Calculated properties

NaLuS2 [R-3m] was studied in r2SCAN meta-GGA, where its r²SCAN bandgap excluding SOC equals 2.68 eV.
Pt3Fe5 [Cmmm] was studied in r2SCAN meta-GGA (remark: metallic, and in good metals electrons carry most of the heat), where its electronic thermal conductivity at room temperature from the Wiedemann–Franz law (PBEsol) equals 130 W/m·K, its Pugh's ratio B/G equals 3.83, its longitudinal wave speed cL equals 4.52 km s⁻¹, its shear wave velocity equals 1.99 km s⁻¹, its Debye-averaged speed of sound equals 2.25 km s⁻¹, its Debye characteristic temperature equals 281 K and its κ_min equals 0.83 W/m·K.
Pb3(XeF2)11(PF6)6 [C2/m] was studied in r²SCAN+rVV10 shifted to the HSE06 gap, where its refractive index at 589 nm nearly normal to the ab plane equals 1.62, its n (λ = 589 nm, E at 3° to a) equals 1.67 and its n (E ∥ b, λ = 589 nm) equals 1.69.
Within r²SCAN+U, TiTa3(PO4)6 [P1] is found to have a conduction-band density-of-states effective mass of 8.0 m0, an electron effective density of states (Nc) at room temperature of 5.7e+20 cm⁻³, an energy offset of the next same-spin conduction band of 0.01 eV, an energy of the opposite-spin conduction band minimum above the CBM of 0.01 eV, a hole density-of-states effective mass of 15 m0 and an effective density of states for holes at room temperature of 1.5e+21 cm⁻³.
Within r²SCAN+U+rVV10, FeTeCl7 [P1] is found to have an electron band mass of 34.00 m0.
Sc8CuSe3 [Pm] was studied in r2SCAN meta-GGA, where its mean Sc Bader volume equals 16.0 Å³, its mean Cu Bader volume equals 30.9 Å³ and its mean Se Bader volume equals 28.9 Å³.
Ga2Zn6Y [P4/mmm] was studied in r2SCAN meta-GGA, where its Re(ε) at 633 nm equals -14 and its dielectric loss factor ε″ at 633 nm wavelength equals 27.
C10H8F3NO3S [P21] was studied in r²SCAN+rVV10, where its number of 2p electrons per carbon atom in filled states equals 2.6, its occupied C 2p band center relative to the valence band maximum equals -4.67 eV, its number of 1s electrons per hydrogen atom in filled states equals 0.7, its occupied H 1s band center relative to the valence band maximum equals -5.09 eV, its number of 2p electrons per oxygen atom in filled states equals 4.6 and its occupied O 2p band center relative to the valence band maximum equals -3.54 eV.
Sr2BN2H [Pnma] was studied in r2SCAN meta-GGA, where its volume equals 16.4 Å^3/atom.
Na4PbCl6 [Cmcm] was studied in r2SCAN meta-GGA, where its energy above the ground-state hull equals 12 meV/atom, its E_coh per atom equals 3.25 eV per atom, its theoretical density equals 3.26 g/cm³ and its formation energy with SOC equals -1.865 eV per atom.
Within HSE06 hybrid DFT, Rb2HgFeBr6 [C2/m] is found to have a magnitude of the largest Fe magnetic moment within atomic spheres of 3.61 μ_B.
Ag5Au2Sn [Pbam] was studied in r2SCAN meta-GGA, where its mean Ag Bader volume equals 16.9 Å³, its mean Au Bader volume equals 20.6 Å³ and its mean Sn Bader volume equals 18.7 Å³.